PBEsol predicts that LaY3Pd4O10 in Pm (-2.4% biaxial strain in the (001) plane) has a low-frequency dielectric constant of 17.
PBEsol+SOC predicts that cubic Si4C3Ge in P-43m (at 16 GPa) has a theoretical energy gap of 0.0 eV.
PBEsol predicts that orthorhombic LaYCu2Ga6 in Amm2 has a cell volume per atom of 18 A^3/atom.
EAM (force field) predicts that TaW3 in P2/m (remark: without LO-TO splitting) has a top zone-centre optical mode of 219 1/cm.
PET-OMat-S (machine-learned potential) predicts that tetragonal AgInSiS4 in I-4 has a cell volume per atom of 23 A^3/atom.
LAK gives monoclinic Sc6Pt4AlGa in C2/m (remark: doubtful: it includes the strain energy of another functional's geometry) a ΔHf of -1.1 eV/atom.
PET-MAD-S 1.6 (machine-learned potential) gives Sn2S3Se in Ima2 (-3% biaxial strain in the (001) plane) a cell volume per atom of 23 A^3/atom.
HSE06 predicts that rhombohedral TiTa2VC3 in R3m has a near-Fermi-level density of states (DOS, window half-width ≈ 0.2 eV) of 0.517 states/eV per atom.
MACE-MPA-0 (machine-learned potential) gives tetragonal TiVPd8 in P4/m an isotropic shear modulus μ (Hill approximation) of 57.14 GPa, a VRH-averaged elastic modulus E of 153.7 GPa, a maximum zone-centre vibrational frequency of the computational cell of 195.5 1/cm, a formation energy referenced to the I4/m phases of TiPd4 and VPd4 of -0.834 meV per atom, a Poisson's ratio (Voigt–Reuss–Hill average) of 0.345 and a longitudinal acoustic velocity (polycrystalline average) of 4.808 km s⁻¹.
rVV10 gives monoclinic Mo2SeTe3 in Pm (uniaxial [100] strain of -3%) a lowest optical-branch frequency at the BZ center (negative for an imaginary mode) of 93.87 1/cm.
PET-MAD-S 1.6 (machine-learned potential) gives hexagonal Zr4RuAlN2 in P-6m2 a cell volume per atom of 16 A^3/atom.
PBEsol predicts that tetragonal Zn2As in P4/nmm has a near-Fermi-level density of states (DOS, window half-width ≈ 0.2 eV) of 0.295 states/eV per atom, a ħω_p (directional average) of 7.205 eV, an unscreened plasma energy in the basal plane of 6.654 eV, a bare c-axis plasma frequency ωp,c of 8.196 eV, a ρ × λ (directional average) of 10.44 10⁻¹⁶ Ω m² and a bulk resistivity × MFP, basal plane of 12.77 10⁻¹⁶ Ω m².